DFT results

clean Si(001)-2×1, with its top two layers of Ge, band of the scissor of AsH2 bonded to Ge (one mode per cell) at the reacting site after the step AsH3(g) → AsH2* + H* (at the two atoms of one dimer (bare Ge and bare Ge)), computational cell 2.4 nm² in area | r2SCAN+rVV10 (remark: the product may have lower forms) | harmonic wavenumber: 970 cm-1 | harmonic wavenumber with D in place of H: 690 cm-1
ZrSiO4 (space group I41/amd), F on O's site next to a vacancy of Si, charge 0, spin 1/2, about Cs symmetry, nucleus: Si with 4 O at 1.62 to 1.64 Å, 3.38 Å from the atom with the most spin | r2SCAN on HSE06 geometries (remark: the isotropic part lacks core polarization) | isotropic ²⁹Si hyperfine coupling a: 0.26 MHz | axial ²⁹Si hyperfine coupling b (A∥ = a + 2b): -0.38 MHz
a-SiO₂ surface at a coverage of 4.1 OH/nm², band of the bend of OH bonded to Si (the higher in wavenumber of 2 such; one mode per cell) at the reacting site after the step O-H* + Si(nPr)(OMe)3 → O-Si(OMe)3* + C3H8, computational cell 1.5 nm² in area | DFT-PBEsol (remark: not checked against measurements; one small patch, and a learned potential made the glass; the product may have lower forms) | infrared intensity (per cell, field normal to the surface): 26 km/mol
monoclinic HfO2 (space group P21/c), N on O's site next to interstitial Li, charge -1, spin 1/2, on the O site with 4 Hf at a mean 2.20 Å, about C1 symmetry, nucleus: Hf with 6 O at 2.07 to 2.30 Å, 1 N at 2.16 Å and 1 Li at 2.68 Å, 3.34 Å from the atom with the most spin | DD-PBE0 on HSE06 geometries (remark: hardly checked against measurements for such a metal; this charge is never the stable one; the orbital term is left out, and may be large; the isotropic part lacks core polarization) | isotropic ¹⁷⁷Hf hyperfine coupling a: -9.32 MHz | axial ¹⁷⁷Hf hyperfine coupling b (A∥ = a + 2b): 4.87 MHz
Ge(111) surface with each topmost Ge atom bonded to one H atom, etch step (*Ge)SiH3 + HF(g) → *GeH + SiH3F(g) (HF breaking the last Si-Ge back bond), simulation box with 1.25 nm² in-plane area | transition-state theory on rev-vdW-DF2//r2SCAN+rVV10 (remark: r2SCAN+rVV10 missed its lab check on barriers) | log10 of the rate of crossing the barrier in s⁻¹ (from the gas at 1 Torr, per free site, 25 °C): -17.1 | log10 of the rate of crossing the barrier in s⁻¹ (from the gas at 1 Torr, per free site, 250 °C): -8.7 | log10 of the rate of crossing the barrier in s⁻¹ (from the gas at 1 Torr, per free site, 600 °C): -4.1 | log10 of the rate constant of crossing the barrier in s⁻¹ (from the adsorbed state, 25 °C): -9.6
a bilayer of GaSe-type Ga2SeTe (Te-Ga-Ga-Se from the bottom) on SnSe2 in AbC AccA stacking, sites lettered from the bottom, anions in capitals, strained to a common lattice | rev-vdW-DF2 (remark: not checked against measurements; rough, as the gap is nearly or fully closed) | electrostatic potential step (vacuum above minus below): 74.4 mV | interlayer shear mode of rigid layers: 16.0 cm-1 | interlayer breathing mode of rigid layers: 25.3 cm-1
NH₂* dissociation to NH* + H* at the (100) surface of iridium | RPBE//rev-vdW-DF2 (remark: not checked against measurements) | reaction energy (each species adsorbed separately): 0.30 eV
amorphous In-Zn oxide (In:Zn = 2:1), O atom (neighbours Zn at 1.95 Å (which has 4 O), Zn at 2.02 Å (5 O), In at 2.18 Å (5 O), In at 2.44 Å (6 O)), defect-free, quenched sample 8, 1 eV broadening, energy scale calibrated to ZnO's measured peak | LAK with a full core hole on r2SCAN geometries (remark: such values missed their lab check; a learned potential made the glass) | onset of the O K-edge absorption (where the cross-section reaches 0.25 Mb): 531.38 eV | centroid of the O K-edge absorption (over 528 to 548 eV): 538.25 eV | peak energy of the O K-edge absorption (1st of 3 peaks): 533.0 eV | peak energy of the O K-edge absorption (2nd of 3 peaks): 535.0 eV | peak energy of the O K-edge absorption (3rd of 3 peaks): 538.8 eV
the gas-phase reaction Ru(PF3)4 → Ru(PF3)3 + PF3 | a collision-limit estimate on r2SCAN-D4//PBE0-D3(BJ) (remark: not checked against measurements; a ground state's spin is unsure) | log10 of an upper bound on the high-pressure rate constant in s⁻¹ (200 °C): -1.3 | log10 of an upper bound on the high-pressure rate constant in s⁻¹ (300 °C): 2.3
(001)Si/Si₂N₂O structure, O atom (bonded to 2 Si at 1.59 to 1.60 Å with an angle of 120°; 3.8 Å from the defect's centre; 4.0 Å into the amorphous Si2N2O from the interface) at an N vacancy (charge +1; 0.7 Å into the amorphous Si2N2O from the interface) in a stack | HSE06 ΔSCF (remark: atoms' shifts narrowly missed their lab check; one small model of the interface; atoms move off their sites) | core-level O 1s binding-energy shift (relative to the same atom without the defect): 0.42 eV
SiIOH(ads) → OH(ads) + SiI(ads) on Mo₅Si₃(110) with Si termination | optB88-vdW//rev-vdW-DF2 (remark: not checked against measurements) | reaction energy (each species adsorbed separately): 0.14 eV
amorphous indium-gallium oxide (1:2 In:Ga), O atom (bonded to 1 In and 2 Ga; 3.69 Å from the defect) at interstitial H (charge +1; as a hydroxyl; nearest metals Ga at 2.3 Å, Ga at 2.4 Å, In at 2.8 Å, Ga at 3.0 Å and Ga at 3.0 Å) | DFT-r2SCAN (remark: not checked against measurements; a learned potential made the glass; without the cell's charged background, about 0.2 eV higher per unit of positive charge; with the core hole its sign may differ) | initial-state O 1s binding-energy shift (relative to its element's mean in the defect-free film): -0.15 eV | initial-state O 1s binding-energy shift (relative to the same atom without the defect): 0.07 eV
interstitial H in amorphous Sn-Zn-O with an Sn/Zn atomic ratio of 1/1, charge +1, hydroxyl O bonded to Sn at 2.05 and 2.15 Å, next O at 2.03 Å from H | DFT-r2SCAN (remark: a learned potential made the glass; this method's wavenumbers just missed their lab check) | harmonic O-H stretch wavenumber: 3524 cm-1 | O-H bond length: 0.977 Å | Bader charge of H: 0.61 e
N₂H₄* → NH₂NH* + H* on Cp-precovered Rh(111) (1.3 Cp/nm²), slab area 1.57 × 10⁻¹⁴ cm² per cell | optB88-vdW//rev-vdW-DF2 (remark: not checked against measurements) | reaction energy (each species adsorbed separately): -0.39 eV
hydroxylated rutile SnO₂(110) with surface densities of 4.7 terminal and 4.7 bridging OH per nm², N atom (in H3N2; bonded to H and N, and to Sn of the surface; accepting 2 H bonds from O) of the adsorbed product of the step OH* + N2H4 → NHNH2* + H2O, θ = 0.78 nm⁻² | r2SCAN on r2SCAN+rVV10 geometries (remark: the product may have lower forms) | Bader charge of N (ground state): -0.88 e | Bader charge of N (with the core hole, counting its charge): -0.90 e | adsorbate's gain of Bader electrons with the core hole (which overstates the charge transfer): 0.37
the reaction Al(CH3)2Cl* → Al(CH3)2* + Cl* on Al-terminated Al3Ta(110) precovered with 8.6 C per nm², 1.4 nm² cell | harmonic transition-state theory on rev-vdW-DF2 (remark: this method missed its lab check on clean surfaces' barriers; the surface itself rearranges; the layer rearranges into a higher form than its reference, and a lower one may exist; the layer rearranges into a lower form than its reference; the layer has a lower arrangement that the search missed; may include a further rebuilding of the surface; further bonds break past the saddle) | log10 of the backward rate constant in s⁻¹ (300 °C, per site at unit coverages): 3.7
SnF4(001), ligand transfer F* + GeCl4 → Cl* + GeFCl3, which hands Cl to a top Sn atom (originally bonded to 6 F), 1.65 nm² cell | r2SCAN+rVV10 (remark: not checked against measurements) | adsorption energy before reaction (negative if bound): -0.41 eV | reaction energy (from the separated reactants to the separated products): -0.22 eV | reaction energy (from the separated reactants to the adsorbed products, before desorption): -0.76 eV | desorption energy of the gaseous product: 0.54 eV
bare molybdenum (110) substrate, band of the rock of CH3 bonded to C (mixed with the twist of CH2 bonded to C and Zn; the 5th highest in wavenumber of 5 such; one mode per cell) at the reacting site after the step ZnEt2 → ZnEt* + Et*, computational cell 1.1 nm² in area | DFT-PBEsol (remark: such values missed their lab check in r2SCAN+rVV10; the product may have lower forms) | harmonic wavenumber: 866 cm-1
triniobium aluminide (space group Pm3̄n), isolated 1.24 nm thick (100) slab, 9 atomic layers thick, with two Al/Nb-terminated surfaces | RPBE on rescaled r2SCAN geometries (remark: functionals differ widely on its moments) | density of states at the Fermi level: 1.34 states/(eV atom)
initially clean β-Si₃N₄(101̄0) surface after adsorption of 3.0 HBr molecules per nm², periodic surface cell, 1.32 nm² in area | r2SCAN+rVV10 (remark: a rebuilt layer, which a real surface needn't reach; from a provisional projection) | mean ICOHP of the intact back bonds to N before the modification (surface Si bonded to 1 Br of the added atoms): -9.26 eV | mean ICOHP of the intact back bonds to N after the modification (surface Si bonded to 1 Br of the added atoms): -8.06 eV
gas-phase dissociative ionization e⁻ + La(NH2)(OEt)2 → La(NH2)(OEt) + OEt⁺ (rearranged) + 2 e⁻ | B2GP-PLYP-D3(BJ)//ωB97X-D3(BJ) (remark: not checked against measurements) | thermochemical threshold energy at 0 K: 10.96 eV
reaction TiBr4* + Al* → TiBr3* + AlBr* on Al-terminated γ-TiAl(110) precovered with 17.5 Al per nm², slab area 1.37 × 10⁻¹⁴ cm² per cell | harmonic transition-state theory on optB88-vdW//rev-vdW-DF2 (remark: the same calculation in rev-vdW-DF2 missed its lab check on clean surfaces' barriers; may be too fast, as any rise to the separated fragments isn't counted) | log10 of the forward rate constant in s⁻¹ (200 °C, per site at unit coverages): 8.9 | log10 of the forward rate constant in s⁻¹ (300 °C, per site at unit coverages): 9.6 | log10 of the forward rate constant in s⁻¹ (400 °C, per site at unit coverages): 10.1
reaction Al(acac)(CH3)* → Al(acac)* + CH3* on Al-terminated Ni2Al3(10-11), acac: acetylacetonate | r2SCAN+rVV10//rev-vdW-DF2 (remark: this method puts whole depositions too far uphill) | reaction energy (each species adsorbed separately): 0.53 eV
As dangling bond (backed by three Ga) with added OH near the interface of HfO2 on GaAs(110), 1.1 Å deep in GaAs from interface 2, the bottom (110) face of GaAs in contact with HfO₂ | HISS (remark: one site in one model; a lower structure may be missing; the passivant doesn't stay bonded at the defect; the defect moves or rebonds away from this site; its depth differs with its charge; the same calculation in HSE06 missed its lab check) | transition level above valence band of GaAs (-1/-2): 0.49 eV
O_i point defect near the interface of a-Al₂O₃ on a-InGa₃Zn₂O₈, in a-InGa₃Zn₂O₈, 0.8 Å from interface 1, nearest neighbours 1 O + 1 Zn (q = +1) and 1 Al + 1 Ga + 1 Zn (q = -2) | DFT-r2SCAN (remark: one site in one model; the glass itself may hold the carrier; includes a wider rearrangement of the stack; the defect moves or rebonds away from this site; not converged with the cell's size; its depth differs with its charge; the same calculation in HSE06 missed its lab check) | transition level above valence band of amorphous InGa3Zn2O8 (0/-2): 1.12 eV
second intermediate (Int2) for HF₂⁻ attack on Al(OH)F(H₂O)-NHAl(OH)₂(H₂O) (a cluster representing AlN) leading to Al–N bond rupture in water, 3 further explicit waters, etchant at 1 mol/L, a path on which the metal first binds the new group; at this point: with the bond whole and a new group other than water on the metal | ωB97M-V/SMD//B3LYP-D4 | Al-N Wiberg bond order (bond to the leaving group): 0.38 | intrinsic atomic orbital charge on the central Al: 1.49 e | intrinsic atomic orbital charge on the leaving N: -1.05 e
substrate-free Hf₀.₅Zr₀.₅O₂ film 6 cation layers thick, cut parallel to the (100) plane of the antipolar Pbca crystal, indexing cell 10.0 × 5.2 × 5.1 Å, Hf–Zr alternating-plane order, faces terminated with 1 × (2 N in place of 3 O) each per 27 Å² cell | r2SCAN+rVV10 (remark: not checked against measurements) | mean bond length of N bound to 4 cations (at the face with the higher vacuum level): 2.17 Å | mean Bader charge of N bound to 4 cations (at the face with the higher vacuum level): -1.72 e | mean bond length of O bound to 2 cations (at the face with the higher vacuum level): 2.03 Å | mean Bader charge of O bound to 2 cations (at the face with the higher vacuum level): -1.30 e
amorphous In-Ga-Zn oxide (In:Ga:Zn = 1:2:1), Zn atom (bonded to 4 O; 3.95 Å from the defect) at interstitial H (charge +1; as a hydroxyl; nearest metals Zn at 2.3 Å, In at 2.4 Å, Ga at 2.6 Å, In at 2.6 Å and Ga at 2.8 Å) | LAK on r2SCAN geometries (remark: such values missed their lab check; a learned potential made the glass) | quadrupole coupling C_Q of ⁶⁷Zn: 14.7 MHz
boron nitride (space group F4̄3m), C incorporated on the B sublattice neighboring H at an interstitial site, charge +1, spin 1/2, about C3v symmetry, nucleus: C with 1 H at 1.27 Å and 3 N at 1.44 Å, part of the defect and with the most spin | DFT-HSE06 | isotropic ¹³C hyperfine coupling a: 146 MHz | axial ¹³C hyperfine coupling b (A∥ = a + 2b): 72.6 MHz | net spin on the atom (in its Voronoi cell): 0.460 electrons | net s spin on the atom (in its PAW sphere): 0.033 electrons | net p spin on the atom (in its PAW sphere): 0.376 electrons
reactant complex of the gas-phase protolysis Ti(N(CH3)2)2Cl2 + N2H4 → Ti(N(CH3)2)2(NH2NH)Cl + HCl, in the singlet electronic state | ωB97X-D3(BJ) | Ti-Cl distance (bond that the reaction breaks): 2.31 Å | Ti-Cl Mayer bond order (bond that the reaction breaks): 0.93 | H-N distance (bond that the reaction breaks): 1.02 Å | H-N Mayer bond order (bond that the reaction breaks): 0.98 | Ti-N distance (bond that the reaction forms): 2.36 Å | Ti-N Mayer bond order (bond that the reaction forms): 0.34
heavily doped Ge (Fd-3m) with Be substituting for 1.56% of the host atoms (6.8×10²⁰ cm⁻³), regularly spaced neutral dopants, constrained to the pristine r2SCAN cell, no SO coupling, CBM assigned to the L point | HSE06 on r2SCAN geometries (remark: not checked against measurements) | energy of the conduction valley at Γ relative to the band edge (undoped host): -0.042 eV | change on doping in the energy of the conduction valley at Γ relative to the band edge: 0.057 eV | energy of the conduction valley at 0.81 of the way from Γ to X relative to the band edge (undoped host): 0.322 eV | change on doping in the energy of the conduction valley at 0.81 of the way from Γ to X relative to the band edge: -0.015 eV
2H-WSe2 (P63/mmc) with N on 1% of the Se sites (3.2×10²⁰ cm⁻³), bulk layered crystal, periodic array of neutral dopants, at the undoped r2SCAN+rVV10 lattice, no spin-orbit coupling | r2SCAN on r2SCAN+rVV10 geometries (remark: not checked against measurements; its carriers are neither clearly free nor bound) | magnetic moment per dopant: 0.75 μB | magnetic moment on N: 0.12 μB | magnetic moment on N's neighbors: 0.05 μB